Nb2ReTc (Fm-3m, no. 225)
functional: DFT-r2SCAN
total magnetic moment per atom: 0.00 Bohr magnetons per atom

CaTiO3 (P4/mbm, no. 127)
functional: DD-r2SCANH
offset of the lowest direct gap above the band gap computed with DD-r²SCANH: 0.22 eV